DFT results

According to hybrid DFT (HSE06), an Au_Ga center in wurtzite gallium(III) nitride (P6₃mc, #186) (charge 0, spin 1, about Cs symmetry, nucleus: Ga with 4 N at 1.93 to 1.96 Å, 3.12 Å from the atom with the most spin, mean of 2 alike) (remark: the ground state is unsure) has a CQ(⁶⁹Ga) of 6.02 MHz, a η_EFG of 0.51, an atomic spin population (Voronoi partitioning) of 0.004 electrons, a spin-up minus spin-down s occupation in the atom's PAW sphere of -0.001 electrons and a d-orbital spin population in the atom's PAW sphere of 0.004 electrons. According to r2SCAN on HSE06 geometries, the (V_Ga–In_Ga) defect complex in beta-gallium(III) oxide (C2/m, #12) (charge -2, spin 1/2, on the Ga site with 4 O at a mean 1.84 Å and the Ga site with 6 O at a mean 2.00 Å, about Cs symmetry, nucleus: Ga with 6 O at 1.87 to 2.19 Å, part of the defect, 6.53 Å from the atom with the most spin) has a CQ(⁶⁹Ga) of -35.6 MHz and an atomic spin population (Voronoi partitioning) of 0.000 electrons.